DFT results

VNi3 (I4/mmm, No. 139), in the unit cell of TaNi3 / DFT (LDA) (remark: doubtful: the average over energy may be far from the value at the Fermi level itself, and can even change the other way) / density of states within about 0.2 eV of the Fermi level 0.775 states/eV per atom
InGa2AlAs4 (Amm2) / hybrid DFT (HSE06) / longest distance from Ga to its first shell of neighbours 2.510 Å
Hg2SiSeS3 (P1, No. 1) / DFT-PBEsol / volume 23.3 Å³ per atom
Sc3Pt2Zn (P4/mmm) / DFT (LDA) (remark: doubtful) / density of states within about 0.2 eV of the Fermi level 0.574 states/eV per atom
GeSbTe3 (R3m, No. 160), ε_[1-100] = -2.4%, uniaxial / rVV10 / volume 31.7 Å³ per atom
CdHgTe2 (P-4m2, No. 115), superlattice with 2/2 periodicity / TPSSh / calculated band gap 0.58 eV
Ga2SiSe (I-42d, No. 122), (100) plane strained biaxially by +0.5% / DFT (LDA) / volume 22.7 Å³ per atom
RuPdGe2 (P4/mmm, No. 123) / MACE-MPA-0 (machine-learned potential) / formation energy -0.21 eV per atom
BaPtWO6 (P312) / r²SCAN0+SOC / calculated smallest direct gap 4.128 eV
K2TeSOF4 (Cm, No. 8) / r²SCAN+D4 / electron effective mass 1.02 electron masses
FeCuN (P4/nmm, No. 129) / DFT-PBEsol (remark: without LO-TO splitting) / highest zone-center phonon 498 cm⁻¹
Ga5AlP4As2 (P3m1, No. 156), ε_[11-20] = +1%, uniaxial / M06-SX / calculated band gap 1.15 eV
In2AlP2Sb (P3m1, No. 156) / hybrid DFT (HSE06) (remark: doubtful) / calculated band gap 0.20 eV
CuC2NH2Br (P-1, No. 2) / HSE06+D3(BJ) / calculated smallest direct gap 2.476 eV
SrC2-II (C2/c, No. 15) / AFQMC / cohesive energy 5.736 eV/atom
Sr3Ti2SnO9 (P-3m1, No. 164) / hybrid DFT (HSE06) / calculated band gap 4.19 eV
AlIn3Ge2S2 (C2) / evGW@r²SCAN / calculated smallest direct gap 1.230 eV
Ga2AlPSb2 (P3m1, No. 156) / DFT (r2SCAN) / volume 26.1 Å³ per atom
Sr2Au3Si (R-3m, No. 166) / DFT (r2SCAN) (remark: without LO-TO splitting) / highest zone-center phonon 197 cm⁻¹
HfTi3CN (Amm2, No. 38) / DFT-PBEsol / elastic Debye temperature 570.8 K
ScAgAl (P-6m2, No. 187) / AM05 / density of states within about 0.2 eV of the Fermi level 0.784 states/eV per atom / mean Fermi velocity 4.105 10⁵ m/s
Ga2NP (R3m, No. 160), ε_[1-100] = +1%, uniaxial / optB88-vdW / density of states within about 0.2 eV of the Fermi level 0.078 states/eV per atom
Ca2In2O5 (I-42m, No. 121) / DFT-PBEsol / volume 14.5 Å³ per atom
AlAg2InO4 (P-3m1, No. 164), in the unit cell of ScAg2InO4 / SCAN / calculated band gap 0.97 eV